Calculated properties

At the DFT-r2SCAN level, Sc6Co3AsP2 (C2) (at 5 GPa) shows a maximum first-shell bond length around scandium of 2.816 Å and a change in cell volume of -3.979 %.